Formula; System; Functional; Remark; Binding energy to the surface (negative if bound) [eV]
HfCp2Me2 adsorbed on dried amorphous SiO2, with strained, exposed Si and 1.4 free OH per nm²; coverage 0.69 per nm², intact; HSE06-D3//r²SCAN+rVV10; "the same calculation in r2SCAN+rVV10 missed its lab check; one small patch, and a learned potential made the glass; the surface is metastable, as it has a lower form; at best metastable, as a reacted form is lower in r2SCAN+rVV10"; -1.44
Hf(NEtMe)4 adsorbed on Si(110), with one H on each top Si atom; coverage 0.60 per nm², intact; r²SCAN+rVV10; not checked against measurements; -0.67
HfCl4 adsorbed on bare amorphous HfO2; coverage 0.84 per nm², intact; r²SCAN+rVV10; "not checked against measurements; partly dissociated, with a bond stretched by over 18%; one small patch, and a learned potential made the glass; at best metastable, as a reacted form is lower in r2SCAN+rVV10"; -3.71
HfCl4 adsorbed on hydroxylated α-Al2O3(0001), with 15.3 bridging OH per nm²; coverage 0.73 per nm², intact; RPBE-D3//r²SCAN+rVV10; not checked against measurements; -2.19